Calculated properties

monoclinic manganese platinum selenide MnPtSe4 (space group C2/m); BEEF-vdW (remark: doubtful: it relaxed to a cell whose proportions differ from the given one's by over 8%); volume per atom 24 Å³ per atom
tetragonal cobalt boride Co2B (space group I4/mcm), ferromagnetic (001) sheets with alternating magnetization; DFT (PBEsol); lattice parameter along the a axis 4.901 angstrom; cell length c 4.134 angstrom; crystallographic density D_x 8.607 g/cm^3; ⟨d_NN⟩ 2.090 angstrom [measured: Co2B (C16 (CuAl2 type), I4/mcm): a = 5.012, c = 4.22 Å; Co2B (I4/mcm): density 8100 kg/m³]